Simulation summary

| crystal | theory | energy of formation relative to the atom in the silicon crystal [eV] |
|---|---|---|
| Si migration via O-Si⁴⁺-O at the Si(110)/SiO2 interface under +3.2% strain (model C, around site 8, Si-O-Si angles 133° and 130°) | r²SCAN (CP2K, relaxed, cutoff ry: 1600, force limit: 0.03) | 4.23 |